In₂AlGaSb₃As (Cm) by PET-OMat-S (machine-learned potential) -> Θ_D (elastic) 226.8 K